Simulation summary

Crystal, System, Method, Remark, ΔE(molecule → 2 OH) [eV]
interstitial H2O (molecular or as 2 OH) in a-In-Ga-Zn-O with In:Ga:Zn = 1:4:1, "at a site beside a void where it rests at charge 0 as two hydroxyls, with O bonded to Zn at 2.01 Å, Zn at 2.08 Å, In at 2.17 Å, and O bonded to Ga at 1.98 Å, Ga at 1.98 Å", DD-PBE0, "a learned potential made the glass; not checked against measurements, and a related check on crystals missed; one site in one model", -0.14
one added water molecule (whole or as two hydroxyls) in amorphous In-Ga oxide (In:Ga = 1:5), "at a site beside a void where it rests at charge 0 as two hydroxyls, with O bonded to Ga at 1.94 Å, In at 2.18 Å, In at 2.62 Å, and O bonded to Ga at 2.06 Å, In at 2.15 Å", r2SCAN, "a learned potential made the glass; not checked against measurements, and a related check on crystals missed; one site in one model; includes a lasting rearrangement of the glass", -0.28
one added water molecule (whole or as two hydroxyls) in amorphous Ga-Zn oxide (Ga:Zn = 1:1), "at a site beside a void where it rests at charge 0 as two hydroxyls, with O bonded to Zn at 2.01 Å, Zn at 2.04 Å, Zn at 2.07 Å, and O bonded to Zn at 1.95 Å, Zn at 1.97 Å, Zn at 2.15 Å", DD-PBE0, "a learned potential made the glass; not checked against measurements, and a related check on crystals missed; one site in one model; includes a lasting rearrangement of the glass", -0.92
interstitial H2O (molecular or as 2 OH) in a-In-Ga-Zn-O with In:Ga:Zn = 1:1:4, averaged over sites neighbouring voids, DD-PBE0, "a learned potential made the glass; not checked against measurements, and a related check on crystals missed", -0.61